Simulation summary

Formula	Space group	Functional	DOS within ~0.2 eV of EF [states/eV per atom]
Hf₃ZrO₂Te₂	P3m1	DFT-LDA	0.583